* Ag2Sn2SiGeSe8 [C2]: r2SCAN (remark: doubtful: the cell and its end members may not have kept one structure) mixing energy relative to AgSnSiSe4 and AgSnGeSe4 in the I-4 structure 0.151 meV per atom